First-principles data

1. H3O⁺-mediated Zr–O bond hydrolysis in ZrF3–OZr(OH)3 (ZrO2 cluster model) in aqueous solution, with 3 extra water molecules treated explicitly, 1 mol L⁻¹ etchant, via hydrolysis: r2SCAN-D4/SMD//B3LYP-D4 (remark: this method missed its lab check; includes the metal's uptake of water; the metal may hold too few waters; forms with a further bridge, which can be much lower, were left out) reactant-complex free energy at 25 °C, referenced to the free reactants -115.0 kJ mol⁻¹
2. stibnite Sb2S3 in Pnma, Te on S's site, on the 4c site with 3 Sb neighbours at a mean 2.63 Å: r2SCAN+rVV10 with HSE06 band edges (remark: a lower state may be missing; a charge may not be stable; a further charge may be stable) lowest stable charge state -2 e
3. N2 adsorbed on bare Ni(111), coverage 1.20 per nm², intact: r2SCAN+rVV10 shortest adsorbate–surface N–Ni distance 1.81 Å, largest adsorption-induced change in N-N bond length 0.016 Å
4. clean Al(111), ordered monolayer of the thiol C7H8S (R-SH → RS* + ½ H2, R = benzyl), 4.15 molecules/nm², 2 per cell: optB88-vdW on rev-vdW-DF2 geometries (remark: not checked against measurements; noisy by about 0.05 eV) WF of the uncoated surface 4.21 eV
5. pre-reaction complex of the gas-phase ligand exchange MoOF4 + Al(C2H5)3 → MoO(C2H5)F3 + Al(C2H5)2F, singlet state: PW6B95-D3(BJ)//ωB97X-D3(BJ) (remark: not checked against measurements) relative enthalpy at 298 K (vs. separated reactants) -42.4 kJ mol⁻¹
6. a-InGaZnO (In:Ga:Zn = 2:3:1), O atom (bonded to 2 In and 1 Ga; 2.83 Å from the defect) at an O vacancy holding one H (charge +1; as H on metal; the missing O was bonded to 1 In, 2 Ga and 1 Zn; nearest metals Ga at 2.0 Å, Zn at 2.1 Å, In at 2.3 Å, Ga at 2.4 Å and Ga at 3.4 Å): HSE06 on r2SCAN geometries (remark: such values missed their lab check; a learned potential made the glass; includes a lasting rearrangement of the glass) ¹⁷O quadrupole coupling constant (C_Q) 4.75 MHz
7. the reaction Rh(Cp)* + H* → Rh* + CpH* on Rh(100): harmonic transition-state theory on optB88-vdW//rev-vdW-DF2 (remark: the same calculation in rev-vdW-DF2 missed its lab check on barriers; only an estimate, as no saddle converged) log10(kf/s⁻¹) at 200 °C, per site at unit coverages -4.2, log10(kf/s⁻¹) at 300 °C, per site at unit coverages -1.3, log10(kf/s⁻¹) at 400 °C, per site at unit coverages 0.7, log10 of the backward rate constant in site⁻¹ s⁻¹ at 300 °C and unit coverages 2.9
8. low-density a-InGaZnO4 model with ρ = 5.24 g·cm⁻³, O atom (neighbours Ga at 1.83 Å (which has 2 O), Zn at 1.87 Å (3 O), Zn at 1.98 Å (4 O); 2.76 Å from the defect) at an O vacancy holding one H (charge 0; as H on metal; the missing O was bonded to 2 Ga and 1 Zn; nearest metals Ga at 2.1 Å, Ga at 2.5 Å, Zn at 2.7 Å, Ga at 3.4 Å and In at 3.4 Å): HSE06 on r2SCAN geometries (remark: not checked against measurements; a learned potential made the glass; this form is never the stable one in HSE06) A_iso(¹⁷O) -66.0 MHz, oxygen-17 principal hyperfine parameter A of smallest magnitude -48.0 MHz, intermediate-magnitude ¹⁷O A-tensor principal component -49.0 MHz, oxygen-17 principal hyperfine parameter A of largest magnitude -102 MHz
9. a-InGaO (In:Ga = 1:5), O atom (bonded to 1 In and 2 Ga; 3.93 Å from the defect) at an O vacancy (charge +2; the missing O was bonded to 3 Ga; nearest metals Ga at 2.2 Å, Ga at 2.3 Å, Ga at 2.3 Å, Ga at 3.4 Å and In at 3.4 Å): HSE06 on r2SCAN geometries (remark: such values missed their lab check; a learned potential made the glass) ¹⁷O quadrupole coupling constant (C_Q) 4.99 MHz
10. Mo in Im-3m, #229, Ru_Mo–F_Mo pair (with F off-center), 108-site supercell, pair separation 3.45 Å, lattice-site separation 2.73 Å, no common host neighbors, F coordinated by 5 Mo: PBEsol on rescaled r2SCAN geometries (remark: the same calculation in r2SCAN missed its lab check on indium's pairs in Cu and Ag; may include binding to the vacancy beside F) binding energy (positive for attraction) 0.381 eV
11. Ge (Fd-3m) with O on 3.12% of the Ge sites (1.4×10²¹ cm⁻³), periodic array of neutral dopants, at the undoped r2SCAN lattice, site symmetry mm2, no spin-orbit coupling, conduction band edge taken at L: DFT-r2SCAN (remark: not checked against measurements; the host is distorted throughout the cell; another form is close in energy, and other methods may prefer it; its carriers are neither clearly free nor bound; the valence band edge is ill-defined) doping-induced shift of the lowest sublevel of the split valence band edge -0.497 eV, spectral weight (SW) of the lowest of the levels split from the top of the valence band 11 %, shift caused by doping in the second lowest of the levels split from the top of the valence band -0.377 eV, spectral weight in the next-to-lowest level arising from valence band edge splitting 25 %, doping shift of the third-lowest level of the split valence-band edge -0.012 eV, spectral weight of the third-lowest split valence-band-edge level 21 %
12. CHCCHCO(ads) on RuAl(110) with Al/Ru termination: rev-vdW-DF2 (remark: this method missed its lab check) adsorption energy E_ads (negative = bound) -4.32 eV, formation energy referenced to gas-phase CH4, H2O and H2 4.26 eV
13. In-substituted cubic ZnS (F-43m) ([In] = 1.6×10²¹ cm⁻³, 6.25% of Zn sites), periodically repeated neutral dopants, lattice constants fixed at the undoped r2SCAN values, no SOC: LAK on r2SCAN geometries (remark: not checked against measurements; the conduction band edge is ill-defined) majority-spin energy shift due to doping of the lowest-lying state of the split conduction band bottom -0.794 eV, spectral weight carried by the lowest component of the split majority-spin conduction band edge 54 %, energy shift upon doping of the second-lowest majority-spin level of the split conduction band minimum 0.483 eV, majority-spin spectral weight of the second-lowest level of the split bottom of the conduction band 44 %
14. Ru in P63/mmc, ordered alloy with Sb on 1 of 16 Ru sites, neutral Ru15Sb cell of symmetry P-6m2, in tension along [0001], other stresses relaxed: DFT-r2SCAN (remark: not checked against measurements; run without spin, though a magnetic state lies lower at the highest stress; earlier instabilities weren't tested; the pure host has one before its peak) ideal tensile strength (first maximum of the true stress) 33.4 GPa, ε_eng at peak tensile stress 10.9 %, relative change in ideal tensile strength (ITS) compared with the undoped material -26.6 %
15. bilayer of α-In2Se3-type In2Te3 (fourfold side up) on α-In2Se3-type In2Te3 (fourfold side down) in AbBcA AcBbA stacking, site letters run upward through the stack, cations lowercase and anions uppercase: rev-vdW-DF2 (remark: not checked against measurements; a layer's own planes slip at some shifts, so it may keep its form only by symmetry; sensitive to the choice of valence shells) spacing of the atomic planes bounding the van der Waals gap 4.076 Å
16. α-cristobalite SiO2 (101) with silanol number αOH = 4.9 nm⁻² (single silanols), surface O atom (bonded to Si, and to Ge of the adsorbate; 0.1 Å above the adsorbate-free surface's top heavy atom) beside the adsorbed product of the step O-Ge(OMe)3* + Sb(SiMe3)3 → O-Ge(OMe)2(Sb(SiMe3)2)* + SiMe3(OMe) (earlier: Ge(OMe)4 binds at O-H and loses OMe as MeOH), areal coverage of 0.61 per square nanometer: PBEsol ΔSCF on r2SCAN+rVV10 geometries (remark: its lab check passed, but had no case like this; the product may have lower forms; less sure, as electrons probably drifted into a level that the hole pulls down) EB(O 1s) (adsorbate-free surface E_vac = 0, calibrated to one experimental line) 537.27 eV, ΔEB(O 1s) relative to the substrate line -0.68 eV